{"compound": "MgGa2GeN4", "space_group": "I-42m", "method": "GW (G0W0 from HSE06)", "calculated energy band gap [eV]": 4.09}
{"compound": "O₂₀Sn₉Ti", "space_group": "C2/m", "method": "DFT-r2SCAN", "modulus of rigidity (G) [GPa]": 100, "tensile modulus [GPa]": 259}